Computed values

near-interface C dangling bond with three Si neighbours in SiO2 on the polar 4H-SiC surfaces, d = 1.0 Å into 4H-SiC, interface 2: SiO2/C-face 4H-SiC(000-1) by TASK (remark: one site in one model; the same calculation in HSE06 failed its lab check) => E_t − E_v (0/-1), 4H-SiC 1.34 eV